Computed values

Si-O bond cleavage in the Si(OH)3-OC2H5 cluster model of deposited SiO2 by HF in aqueous solution, with 3 extra explicit water molecules and 1 M etchant, via an associative route by r2SCAN-D4/SMD//B3LYP-D4 (remark: this method missed its lab check; the change with temperature is unreliable) => common logarithm of the transition-state theory (TST) rate per bond per second in 1 molar etchant at 80 °C 2.6
(0001)-oriented 4H-SiC in which every outermost silicon atom carries one hydrogen atom, etch step (*C)3Si• + ClF3(g) → (*C)3SiF + ClF2(g) (the dangling bond taking F from ClF3), computational cell spanning 0.98 nm² in the surface plane by r2SCAN+rVV10 (remark: a structure isn't fully relaxed; on the hexagonally stacked one of this polytype's two terraces) => computed HOMO–LUMO gap of the thin slab after the step (including surface states, any gaseous product removed) 2.82 eV